Computed values

m-ZrO2, Zr-site Si (Si_Zr), N↑ − N↓ equivalent to 1 μB at q = +1 and 0 μB at q = 0, higher-lying local minimum at q = +1
functional: r²SCAN
remark: the host also self-traps holes; from an extrapolated curve; such barriers missed their lab check, and real ones can be far lower
E_b,p (classical, CC diagram, q = 0 before capture): 0.25 eV
activation barrier for capture of a hole at charge 0, Marcus model: 0.27 eV

pair of neutral V and Hg atoms in vacuum, spin treatment: unrestricted, state: lowest found
functional: scalar-relativistic CCSD(T)
remark: unlike r2SCAN's
number of unpaired electrons (n_α − n_β) at r = 1.1 Å: 5